Calculated properties

Formula & Symmetry & System & Method & Result \\
\hline
Ag2Ga2SSe3 & C2 & +1.6% biaxial strain in the (001) plane, other dimensions held & DFT-PBEsol & lowest optical phonon at the zone centre (negative if imaginary) 27.51 cm⁻¹ \\
L12 Cu3Pd & - & - & MEAM (force field) & lowest optical phonon at the zone centre (negative if imaginary) 124.8 cm⁻¹ \\
ordered Sn0.4Si0.1Ge0.5 & No. 8 & - & DFT-PBEsol & lowest optical phonon at the zone centre (negative if imaginary) 47.51 cm⁻¹ \\
ordered AlP0.25As0.5Sb0.25 & No. 121 & uniaxially strained by +3% along [100], zero transverse strain & DFT-PBEsol & lowest optical phonon at the zone centre (negative if imaginary) 87.67 cm⁻¹ \\
Bi2O2Se & No. 139 & - & AM05 & lowest optical phonon at the zone centre (negative if imaginary) 50.50 cm⁻¹ \\
Br3FHLi5 & No. 8 & - & DFT-PBEsol & lowest optical phonon at the zone centre (negative if imaginary) -303.3 cm⁻¹; mean electronic relative permittivity 2.866; long-wavelength refractive index (mean over directions) 1.693 \\
Al3AsPSb & No. 8 & - & DFT-r2SCAN & lowest optical phonon at the zone centre (negative if imaginary) 54.97 cm⁻¹ \\
MoNbTe4 & No. 187 & - & rVV10 & lowest optical phonon at the zone centre (negative if imaginary) 22.09 cm⁻¹ \\
Cd2MgS3 & No. 119 & +0.5% uniaxial deformation along [001] & DFT-PBEsol & lowest optical phonon at the zone centre (negative if imaginary) 49.23 cm⁻¹; mean lattice thermal conductivity at 300 K 9.399 W/(m K); lattice thermal conductivity across the c axis at 300 K 10.26 W/(m K); mean lattice thermal conductivity at 300 K with a single isotope of each element 9.667 W/(m K) \\
defect chalcopyrite Ga2MnSe4 & - & -3.6% biaxial strain in (001), no Poisson relaxation & PET-OMat-S (machine-learned potential) & lowest optical phonon at the zone centre (negative if imaginary) 68.04 cm⁻¹ \\
ordered MnFeHf0.5Zr0.5Si2 & No. 21 & [010]–[001] shear strain: +1.8% & DFT-r2SCAN & lowest optical phonon at the zone centre (negative if imaginary) 110.9 cm⁻¹ \\
Al3Pd2Sr & No. 191 & - & DFT-HSE06 & lowest optical phonon at the zone centre (negative if imaginary) 94.37 cm⁻¹ \\
wurtzite AsIn & No. 186 & uniaxially strained by +1.6% along [0001], zero transverse strain & DFT-r2SCAN & lowest optical phonon at the zone centre (negative if imaginary) 43.92 cm⁻¹ \\
BaRhZn2 & R-3m & - & DFT-PBEsol & lowest optical phonon at the zone centre (negative if imaginary) 49.97 cm⁻¹ \\
Cl6HgPt & No. 12 & - & rVV10 & lowest optical phonon at the zone centre (negative if imaginary) 43.78 cm⁻¹ \\
CoITe & No. 59 & +2.4% uniaxial deformation along [100] & r2SCAN+rVV10 & lowest optical phonon at the zone centre (negative if imaginary) 53.61 cm⁻¹ \\
cubic BaMoO3 & - & +1% uniaxial deformation along [001] & DFT-PBEsol & lowest optical phonon at the zone centre (negative if imaginary) 137.1 cm⁻¹ \\
D022 Al3V & - & - & MACE-MPA-0 (machine-learned potential) & lowest optical phonon at the zone centre (negative if imaginary) 197.7 cm⁻¹ \\
HfZrTi2As2 & I4mm & at 2.5 GPa & DFT-PBEsol & lowest optical phonon at the zone centre (negative if imaginary) 107.6 cm⁻¹ \\
BiIn2P & No. 156 & - & DFT-r2SCAN & lowest optical phonon at the zone centre (negative if imaginary) 18.89 cm⁻¹ \\
ZrPtGa & P63/mmc & - & SOGGA & lowest optical phonon at the zone centre (negative if imaginary) 67.36 cm⁻¹ \\
Cd5SeTe4 & R3m & - & PET-OMat-S (machine-learned potential) & lowest optical phonon at the zone centre (negative if imaginary) 21.13 cm⁻¹ \\
CGeSi2 & No. 115 & -1% uniaxial deformation along [100] & DFT-r2SCAN & lowest optical phonon at the zone centre (negative if imaginary) 92.58 cm⁻¹ \\
ordered Ga0.6Al0.4P0.4Sb0.6 & No. 160 & +0.5% equibiaxial strain in (0001) & PET-OMAD-S (machine-learned potential) & lowest optical phonon at the zone centre (negative if imaginary) 34.02 cm⁻¹ \\
In2Ag2SnSb & P4mm & - & MACE-MPA-0 (machine-learned potential) & lowest optical phonon at the zone centre (negative if imaginary) 27.42 cm⁻¹ \\
GeO4Ti & No. 119 & - & DFT-r2SCAN & lowest optical phonon at the zone centre (negative if imaginary) 195.4 cm⁻¹; mean electronic relative permittivity 4.857; long-wavelength refractive index (mean over directions) 2.204; birefringence (extraordinary less ordinary index) 0.024 \\
Pt3S5Te & No. 8 & +3% uniaxial deformation along [010] & r2SCAN+D3(BJ) & lowest optical phonon at the zone centre (negative if imaginary) 58.51 cm⁻¹ \\
HfTiAg & P4/nmm & - & MACE-MPA-0 (machine-learned potential) & lowest optical phonon at the zone centre (negative if imaginary) 65.78 cm⁻¹ \\
B2S3 & No. 36 & - & DFT-PBEsol & lowest optical phonon at the zone centre (negative if imaginary) 154.7 cm⁻¹; mean electronic relative permittivity 7.545; long-wavelength refractive index (mean over directions) 2.747 \\
MgNi2P2 & I4/mmm & - & PET-OMat-S (machine-learned potential) & lowest optical phonon at the zone centre (negative if imaginary) 128.2 cm⁻¹ \\
rutile-type O2Zr & - & - & DFT-PBEsol & lowest optical phonon at the zone centre (negative if imaginary) 112.1 cm⁻¹ \\
Cu3Au-type Pt3Ti & - & - & PET-OMat-S (machine-learned potential) & lowest optical phonon at the zone centre (negative if imaginary) 100.9 cm⁻¹ \\